First-principles data

| Formula | Symmetry | System | Functional | Remark | Result |
|---|---|---|---|---|---|
| amorphous In-Ga mixed oxide with a molar In-to-Ga ratio of 1:5 | - | O atom (of a hydroxyl; neighbours Ga at 2.19 Å (which has 6 O), In at 2.25 Å (5 O), In at 2.31 Å (6 O); H at 0.971 Å; 0.97 Å from the defect) at interstitial H (charge +1; as a hydroxyl; nearest metals Ga at 2.5 Å, In at 2.6 Å, Ga at 2.6 Å, In at 2.6 Å and Ga at 2.7 Å) | r²SCAN | such values missed their lab check; a learned potential made the glass | ¹⁷O QCC (C_Q) -6.16 MHz; quadrupole asymmetry parameter η 0.38 |
| centrosymmetric orthorhombic (Pbcn) Hf0.5Zr0.5O2 with Sn dopants on 6.25% of the metal sites | - | polar-phase (111) in-plane lattice, ε∥ = +2%, this phase in its lowest-energy epitaxial orientation, single quasirandom Hf15Zr15Sn2O64 supercell | HSE06 on r2SCAN+rVV10 geometries | not checked against measurements | energy above the polar Pca2_1 film 1.6 meV per formula unit |
| single lead atom on the (100) face of iridium | - | - | transition-state theory on RPBE with r2SCAN+rVV10's prefactor | the same calculation in r2SCAN+rVV10 missed its lab check on barriers | rate constant k_hop(25 °C) per path, easiest direction 28000 s⁻¹; rate constant k_hop(100 °C) per path, easiest direction 980000 s⁻¹; rate constant k_hop(250 °C) per path, easiest direction 5.8e+07 s⁻¹; rate constant k_hop(400 °C) per path, easiest direction 5.5e+08 s⁻¹ |
| low-density amorphous InGaZnO4 (5.53 g/cm³) | - | Zn atom (bonded to 4 O; 2.74 Å from the defect) at interstitial H (charge +1; as a hydroxyl; nearest metals Ga at 2.3 Å, Zn at 2.3 Å, Zn at 2.7 Å, Ga at 2.8 Å and In at 3.0 Å) | r²SCAN | such values missed their lab check; a learned potential made the glass; the sign means little, as η is near 1 | nuclear quadrupole coupling constant C_Q of ⁶⁷Zn -13.5 MHz; quadrupole asymmetry parameter η 0.97 |
| ordered Ga0.5Al0.5Sb | P-4m2 | K substitutional on Ga, ordered alloy, chemical potentials referenced to the elemental phases | HSE06 | not checked against measurements | energy of defect formation with the Fermi level at the gap centre 2.58 eV; lowest-formation-energy charge state at midgap -2 e; charge-state 0 formation energy (EF at the VB maximum) 2.59 eV; charge-state -1 formation energy (EF at the VB maximum) 3.13 eV; charge-state -2 formation energy (EF at the VB maximum) 3.67 eV |
| gaseous BHI | - | name: hydridoiodoboron | binary-encounter-Bethe (BEB) theory on Hartree-Fock orbitals with an ωB97M-V threshold | this method missed its lab check | peak electron-impact TICS 7.75 Å² |
| one H2 molecule on free-standing monolayer 1H-WS2 with a vacancy of one W and three of its S neighbours (cut from the upper face) | - | - | r2SCAN+rVV10 | r2SCAN+rVV10 missed its lab check on the few such cases measured; the defect has reconstructed, with an atom moved to another site; the molecule can also react with the sheet | upper-side physisorption binding energy, negative if binding is favourable -0.063 eV |
| distorted, bare (100) slab of cubic TaN | - | surface Ta atom (bonded to 5 N, and to Cl and Mo of the adsorbate; 0.4 Å below the adsorbate-free surface's top heavy atom) beside intact adsorbed MoOCl4, adsorbed at a surface density of 0.65 × 10¹⁴ per cm² | r2SCAN+rVV10 | the thin slab distorts; the surface is metastable, as it has a lower form; partly dissociated, with a bond stretched by over 18%; at best metastable, as a reacted form is lower | min. Ta-N bond distance 2.19 Å; max. Ta-N bond distance 2.33 Å; tantalum–chlorine bond distance to the adsorbate 2.40 Å; tantalum–molybdenum bond distance to the adsorbate 2.74 Å |
| Si2Cl6 on an otherwise clean Pd(111) surface | - | not dissociated, surface concentration 0.95E14 cm-2 | r2SCAN+rVV10 | at best metastable, as a reacted form is lower in r2SCAN+rVV10 | net Bader charge of the adsorbate -0.02 e; adsorption-induced work function change -0.70 eV |
| O vacancy near the amorphous HfO2/amorphous SiO2 interface | - | 0.6 Å into the amorphous HfO2 from interface 2, total charge +2, reaction: H in the O vacancy + H on a nearby anion → the vacancy + H2 | HSE06 + transition-state theory with a kT/h prefactor | one path at one site in one model; may include a change elsewhere in the stack; the products have a lower arrangement; not checked against measurements | log10 k_−1 (k_−1 in s⁻¹, reverse step, ZPE-corrected) at 125 °C -0.7; log10 k_−1 (k_−1 in s⁻¹, reverse step, ZPE-corrected) at 400 °C 5.1 |
| GaN(0001) with θ(Cl) = 3/4 ML, 1 ML being one per top Ga | - | one impact of a neutral 25 eV Xe atom, θ = 0° from the surface normal, impact parameter b = 1.42 Å (Cl, height 1.8 Å) and 0.16 Å (Ga, depth 0.1 Å), T_slab = 0 K, depth = 0 at the topmost host atom, negative above | r2SCAN molecular dynamics | one trajectory, not a mean | instantaneous slab kinetic energy (t = 482.7 fs) 6.90 eV |
| atomic Cl adsorbed on Co/Si-terminated CoSi(100) precovered with 3.2 Me-amd per nm² | - | 1.56 nm² cell, Me-amd: N,N'-dimethylacetamidinate | rev-vdW-DF2 | the layer rearranges into a lower form than its reference | net Bader charge of the adsorbate -0.62 e; work function change upon adsorption, ΔΦ 0.30 eV; top harmonic vibrational frequency of the adsorbed species 225 cm-1 |
| Si1 Y1 | Cmcm | randomly placed Si atoms on Y sites, c = 6.2/100 per lattice site, or 12% relative to Y sites only | PBEsol | many defects may have changed form on relaxing | D_calc 4.37 g/cm3; ΔV/V0 vs. the defect-free crystal with equal site count (uncertainty ≥ 0.5 percentage points) -1.3 % |
| non-crystalline In–Ga–Zn oxide with [In]:[Ga]:[Zn] = 2:1:2 | - | In atom (bonded to 5 O at 2.14 to 2.25 Å), defect-free, melt-quenched sample 7 | r2SCAN with semicore states | such values missed their lab check, which had only other elements; a learned potential made the glass | ¹¹⁵In C_Q 280 MHz |
| aqueous oxidation of the Si-B bond of SiH2(OH)-BH3⁻ (a cluster model of boron-doped silicon) by H2O2 with HCl | - | extra explicit H2O: 3, etchant: 1 M and preassociated, oxidation: single-step | ωB97M-V/C-PCM//B3LYP-D4 | this method missed its lab check; the change with temperature is unreliable; another of the molecules may react from a side branch more easily; a lower path may exist | per-bond log10 TST rate (rate in s⁻¹) for 1 M preassociated etchant at T = 80 °C -5.9 |
| a single Co adatom on α-cristobalite SiO2(101) with 2.4 OSiMe3 and 2.4 OH per nm² | - | unreacted with the surface | rev-vdW-DF2 | the same calculation in r2SCAN+rVV10 missed its lab check; may include a change of the surface itself; an atom lies within the surface | E_bind vs. free atom (> 0 if bound) 0.58 eV |
| bare Co(0001) | - | surface Co atom (bonded to 9 Co, and to O of the adsorbate; 0.1 Å above the adsorbate-free surface's top heavy atom) beside the adsorbed product of the step OMe* → H2C=O* + H* (earlier: OMe is adsorbed alone), coverage 1.19 per nm² | r2SCAN+rVV10 | the product may have lower forms | min. Co-Co bond distance 2.42 Å; largest bond length d(Co–Co) 2.56 Å; cobalt–oxygen bond distance to the adsorbate 1.99 Å |
| amorphous TiO2 network | - | one N2 molecule, most favorable site in one cell, center to nearest glass atom 2.24 Å before insertion, shortest contact after insertion 2.36 Å for N–Ti, no thermal motion | r2SCAN+rVV10 | a learned potential made the glass; bonds of the glass change | q_Bader(molecule) -0.08 e; intramolecular bond length 1.110 Å; maximum atomic displacement of the glass 0.51 Å; strain energy of the glass network 0.62 eV; residual E_strain (gas removed) 0.07 eV |
| short-circuited TiN(001)/KNbO3(001)/TiN(001) heterostructure with KNbO3 in the tetragonal P4mm phase | - | 16 cation planes thick, ending in NbO2 below and KO above, rock-salt TiN strained to fit the film, started as one domain, polarized toward the top interface, polarity named as it started | r2SCAN+rVV10 | the same calculation in HSE06 missed its lab check; the electrode is strained by up to 6.0%; the film split into two opposed domains, so its polarization and field are only means; carriers spilled into the film in r2SCAN+rVV10, so barriers and fields reflect a pinned band edge, not the interface; rough, as the potential in the film isn't linear | electron barrier height for polarization directed away from the interface -0.31 eV; electron Schottky barrier height with polarization pointing toward the interface -0.62 eV; p-type SBH (polarization away from the interface) 2.23 eV; Φp (P pointing toward the interface) 2.54 eV |
| SiH2CH3 on Si-terminated NiSi2(111) with 1.7 preadsorbed PF3 per nm² | - | 1.15 nm² of surface per periodic cell | r2SCAN+rVV10//rev-vdW-DF2 | the same calculation in rev-vdW-DF2 missed its lab check on clean surfaces; an adsorbed state may be short-lived | E_form (ref. CH4(g), SiH4(g), H2(g)) -0.61 eV; weakening of adsorption relative to the clean surface (positive if weaker) -0.03 eV |
| bare (111)-oriented rhodium surface | - | Br atom (bonded to Si, and to Rh of the surface; one of 3 alike) of intact adsorbed SiBr4, adsorbed at a surface density of 1.01 × 10¹⁴ per cm² | PBEsol ΔSCF on r2SCAN+rVV10 geometries | not checked against measurements; at best metastable, as a reacted form is lower | Br 3d5/2 binding energy shift relative to Br bonded to Si in gas-phase SiBr4 (work function of the adsorbate-free surface added) -1.08 eV |
| (111) surface of TiN with a full NH overlayer where the next nitrogen layer would lie | - | Ti atom (in C7H13N2Ti; bonded to 2 N and 5 C, and to N of the surface) of the adsorbed product of the step N-Ti(C5H5)(NMe2)2* + NH3 → N-Ti(C5H5)(NH2)(NMe2)* + HNMe2 (earlier: TiCp(NMe2)3 binds at N-H and loses NMe2 as HNMe2), adsorbed at a surface density of 1.08 × 10¹⁴ per cm² | r2SCAN on r2SCAN+rVV10 geometries | an idealized termination; the product may have lower forms | ground-state Bader charge of Ti 1.99 e; Ti Bader charge (core-hole state, incl. hole charge) 1.64 e; gain in QTAIM electron population of the adsorbate due to the core hole (exaggerates the charge transfer) 1.12 |
| Si_Mo at the coincidence interface of tetragonal MoSi2(110) with TiN(001) | - | substituting for Mo 1.2 Å from the interface plane, one antisite atom per 1.06 nm², matched at 6:12 surface cells, rotated by 1.7°, TiN strained by 2.7% and -3.8% | r²SCAN | not checked against measurements; an idealized interface, with no sites tried inside the TiN | E_seg vs. substitutional solute in bulk MoSi2 (E_seg < 0: segregation favored) -2.88 eV |
| non-crystalline In–Ga–Zn oxide with [In]:[Ga]:[Zn] = 1:3:2 | - | O atom (bonded to 2 Ga and 2 Zn at 1.92 to 2.14 Å), defect-free, melt-quenched sample 8 | LAK on r2SCAN geometries | such values missed their lab check; a learned potential made the glass | ¹⁷O QCC (C_Q) 2.46 MHz |